Computed values

## indium(I) tetrafluoroborate in Pnma
DFT-r2SCAN results
bulk over shear modulus: 3.95
longitudinal sound speed: 2.63 km/s
transverse sound speed: 1.14 km/s
mean sound speed: 1.29 km/s
Debye temperature: 154 K
minimum lattice thermal conductivity: 0.44 W/(m K)

## La3Au8Ga3 in C2/m
DFT-r2SCAN results
remark: metallic, and in good metals electrons carry most of the heat
bulk over shear modulus: 3.23
longitudinal sound speed: 3.33 km/s
transverse sound speed: 1.56 km/s
mean sound speed: 1.76 km/s
Debye temperature: 189 K
minimum lattice thermal conductivity: 0.47 W/(m K)

## Nb2NiAs in P21/m
DFT-r2SCAN results
remark: metallic, and in good metals electrons carry most of the heat
bulk over shear modulus: 2.18
longitudinal sound speed: 6.20 km/s
transverse sound speed: 3.31 km/s
mean sound speed: 3.69 km/s
Debye temperature: 442 K
minimum lattice thermal conductivity: 1.2 W/(m K)

## Co2InSnO6 in R3
r2SCAN+U results
bulk over shear modulus: 2.29
longitudinal sound speed: 6.47 km/s
transverse sound speed: 3.40 km/s
mean sound speed: 3.80 km/s
Debye temperature: 511 K
minimum lattice thermal conductivity: 1.5 W/(m K)